Simulation summary

| Crystal | Symmetry | Case | Functional | Remark | Result |
|---|---|---|---|---|---|
| Al(CH3CH(CH2)CH3)F2 surface species on γ-TiAl(110) cut so that Al forms the outermost layer | - | - | detailed balance with unit sticking on r2SCAN+rVV10//rev-vdW-DF2 | the same calculation in rev-vdW-DF2 missed its lab check on binding energies; the slab's lower magnetic state isn't used | desorption rate constant at 200 °C, log10(k/s⁻¹) -5.9; desorption rate constant at 300 °C, log10(k/s⁻¹) -1.7; desorption rate constant at 400 °C, log10(k/s⁻¹) 1.2 |
| methyl-terminated OSG (SiCOH) with Me/Si = 1.0 (Si22C22O33H66 cell) | - | one triplet O2 molecule, static, min.-energy site, 1 cell, d(center–nearest atom) = 2.47 Å in pristine glass, min. contact d(O···H) = 2.75 Å | r2SCAN+rVV10 | the glass is a bond-switching model; the search can miss sites where the gas takes an electron or reacts | ω_harm of the guest (highest mode, fixed host) 1630 cm^-1; harmonic wavenumber ν̃ of the 2nd highest guest mode in a rigid glass matrix 90 cm^-1; 3rd largest harmonic wavenumber of the guest species with the host immobilized 80 cm^-1; 4th highest harmonic normal-mode frequency of the gas species with the glass network fixed 60 cm^-1; 5th highest harmonic normal-mode frequency of the gas species with the glass network fixed 50 cm^-1; 6th highest harmonic normal-mode frequency of the gas species with the glass network fixed 40 cm^-1 |
| 4H-SiC | - | substitutional lithium impurity at the carbon site, site 2a, first shell 4 × Si at 1.89 Å on average, in the dopant's best-case growth limit, with Li at -0.42 eV and C at -0.59 eV versus their elemental reference phases | r2SCAN with HSE06 band edges | an unsure finite-size correction; not checked against measurements | defect formation energy ΔH_D,q (q = +3, E_F = E_V) 1.33 eV |
| a-SiO2 with 4.1 surface OH sites per nm² | - | etch step (*O)2Si(OH)2 + H2O(g) → (*O)Si(OH)3 + *OH (H2O breaking the Si-O back bond; once the site has reacted with 1 H2O), Si site with initial Si-O bond lengths of 1.62, 1.63, 1.63 and 1.64 Å, cleavage of the 1.63 Å bond, 1.45 nm² surface cell | r2SCAN+rVV10 | one patch of a glass that a learned potential made; one site of one small amorphous model; the surface is metastable, as it has a lower form | ZPE correction to E_a (adsorbed state → TS) -0.08 eV; ZPE(TS) − ZPE(separated reactants) 0.04 eV; ZPE correction to E_ads (before reaction) 0.12 eV; zero-point energy correction to the reaction energy relative to the separated reactants 0.11 eV |
| isolated slab with 5 metal-atom layers built from bulk ferroelectric Pca21 ZrO2 in the (111) orientation | - | slab at -1.5% equibiaxial strain, polar axis along [001], coverage of 1 OH⁻ (positive face) and 1 H⁺ (negative face) per 44 Å² | one-shot HSE06 on r2SCAN+rVV10 orbitals and geometries | not checked against measurements | E_surf (mean of both faces, relative to the equally strained crystal and free H2O at 0 K) 0.82 J m⁻²; energy relative to the bulk monoclinic (P21/c) phase without strain and free H2O at 0 K 305.7 meV per cation; parent-crystal energy at the film's strain, referenced to the bulk monoclinic P21/c phase at zero strain 78.4 meV per cation; ΔE per surface charge pair added by H2O uptake, vs. the bare slab (negative if favorable) -2.037 eV |
| amorphous 1:1:4 indium-gallium-zinc oxide | - | O atom (neighbours Zn at 1.95 Å (which has 4 O), Zn at 2.09 Å (4 O), Zn at 2.12 Å (5 O), In at 2.13 Å (5 O)), non-defective cell, melt-quench realization 1, spectrum broadened by 1 eV, photon energies calibrated using the experimental ZnO peak | r2SCAN with half a core hole | such values missed their lab check; a learned potential made the glass | photon energy at which the O K-edge absorption cross section first reaches 0.25 Mb 531.30 eV; centroid energy of the O K-edge absorption spectrum between 528 and 548 eV 538.43 eV; energy position E_max of the only O K-edge XAS maximum 537.0 eV |
| Ge | - | substitutional palladium, zero net charge | r2SCAN | rough, as its electronic state depends on the k-points; rough, as an atom is too loosely held to be harmonic; rough, as its distortion may be an artifact of one k-point | spring constant for stretching between palladium and the closest germanium atom 7.3 eV/Å²; radial Pd–Ge force constant k_r (2nd closest neighbouring Ge atom) 7.9 eV/Å²; Pd–Ge bond-stretching force constant k (3rd–4th closest Ge atoms) 6.2 eV/Å² |
| monoclinic Ga2O3 | - | nitrogen at an interstitial site, net magnetization 1 μB (q = +2), 2 μB (q = +1), metastable geometry for q = +2 | HISS | such values missed their lab check | vertical luminescence energy for conduction-band electron capture, initial defect charge +2 1.60 eV |
| amorphous SiCN:H with a hydrogen content of 21 at.% (simulation cell Si46N32C26H28) | - | reaction Si-C + HF → Si-F + H-C of one molecule with one Si-C bond, for cleavage of one typical Si–C bond of length 1.88 Å, Si center bound to 4 C, departing C bound to 1 H and 3 Si, angles at C of 92°, 113° and 137° to the bond | PBE0-D3(BJ) on r2SCAN+rVV10 geometries | the glass is a bond-switching model; this glass's gap and easiest reactions may be those of defects | calculated band gap E_g at Γ of the pristine host (no molecule present) 4.64 eV; calculated supercell band gap at Γ with the unreacted molecule nearby 4.62 eV; calculated cell bandgap at the Γ point after the reaction 4.58 eV |
| interstitial H near the interface of h-BN on monolayer MoS2 | - | 3.6 Å into the h-BN from interface 2, bonded to 1 N at charge +1, bonded to 2 B at charge -1 | HSE06+D3(BJ) | one site in one model; a metastable level; not converged with the cell's size; this method missed its lab check; includes rebonding | vertical level above valence band of monolayer MoS2 (charge -1 to 0) 0.92 eV; lattice relaxation energy following the vertical -1 → 0 transition 0.92 eV; ΔQ (0/-1) 65.2 amu^½ Å |
| wet-etch step in which aqueous OH⁻ breaks the Ge-H bond of SiGe (modeled as the cluster GeH(SiH3)(OH)-H) | - | 3 extra explicit H2O, [etchant] = 1 M, associative pathway | ωB97M-V/SMD//B3LYP-D4 | this method missed its lab check | G(reactant complex) − G(separated reactants) at 25 °C 15.4 kJ/mol; first transition-state free energy with respect to infinitely separated reactants (germanium–oxygen bond formation and hydrogen transfer, 25 °C) 40.1 kJ/mol; Gibbs free energy of the first intermediate (adduct) relative to the separated reactants at 25 °C 32.0 kJ/mol; second-intermediate free energy referenced to the free reactants (bond broken, entering group bonded to the centre, 25 °C) 87.1 kJ/mol; Gibbs free energy change at 25 °C from the isolated reactants to the third transition state (transfer of hydrogen) 92.7 kJ/mol; G_rel of the product complex (25 °C, reference: infinitely separated reactants) 7.2 kJ/mol |
| amorphous InGaZnO4 (cooled at 3 K/ps) | - | Zn atom (neighbours O at 1.94, 2.00, 2.04 and 2.14 Å; H at 1.66 Å; nearest metal Ga at 2.80 Å; 1.66 Å from the defect) at interstitial H (charge 0; as H on metal; nearest metals Zn at 1.7 Å, Ga at 2.2 Å, Ga at 2.7 Å, In at 2.9 Å and Zn at 3.2 Å) | HSE06 on r2SCAN geometries | a learned potential made the glass; this form is never the stable one in HSE06 | local s spin magnetization inside the PAW sphere -0.007 electrons; p spin population ρ_p inside the atom's PAW sphere 0.019 electrons; n_d↑ − n_d↓ in the atom's PAW sphere 0.074 electrons |
| CCC(CH3)CO* + O* -> CCC(CH2)CO* + OH* on Ru (10-15) | - | - | rev-vdW-DF2 | not checked against measurements | Δ_rE for separately adsorbed species 0.37 eV |
| zinc-blende SiGe | - | substitutional selenium impurity at the silicon site, chemically ordered alloy, total spin moment of 0 μ_B in the +2 charge state and 1 μ_B in the +1 charge state | HISS | such values missed their lab check | Franck–Condon shift d_FC in charge state +2, from the geometry of charge state +1 0.03 eV; Huang-Rhys parameter for charge state +2, from the relaxed geometry of charge state +1 1.2; ħω_eff, charge state q = +2, along the +2/+1 configuration coordinate 28 meV; Franck–Condon shift d_FC in charge state +1, from the geometry of charge state +2 0.03 eV; Huang-Rhys parameter for charge state +1, from the relaxed geometry of charge state +2 1.2; ħω_eff, charge state q = +1, along the +2/+1 configuration coordinate 28 meV |
| HfZrO4 | Pc | oxygen self-interstitial, polar orthorhombic phase, Hf and Zr in alternate (001) planes, charge +1, spin 1/2, about C1 symmetry, nucleus: O with 2 Zr at 2.04 to 2.21 Å and 1 Hf at 2.14 Å, 2.45 Å from the atom with the most spin | HSE06 | this charge is never the stable one | ¹⁷O A-tensor eigenvalue of smallest magnitude 2.03 MHz; intermediate-magnitude principal value of the ¹⁷O hyperfine tensor 2.37 MHz; ¹⁷O HFC principal value A_ii (greatest in magnitude) -17.5 MHz; A_iso^core(¹⁷O) 5.26 MHz |
| CoH(PF3)3 on Co/Si-terminated CoSi(100) | - | - | rev-vdW-DF2 | - | length of the Co–H bond in the adsorbed state 1.66 Å |